Calculated properties

1. bare Ag(111), ordered monolayer of the alkyne C14H26 (R-C≡CH → RCC* + ½ H2, R = dodecyl), 4.63 molecules per nm², 1 per cell: rev-vdW-DF2 (remark: this kind of calculation missed its lab check; such changes were mostly too negative) ΔWF upon coating -1.59 eV
2. clean hexagonal La2O3(0001), ordered monolayer of the amine C12H27N (R-NH2 → RNH2*, R = dodecyl), grafting density 3.74 molecules/nm², 2 per simulation cell: BEEF-vdW on rev-vdW-DF2 geometries (remark: this kind of calculation missed its lab check; such changes were mostly too negative) work function change upon coating (vacuum level shift, no band bending) -1.13 eV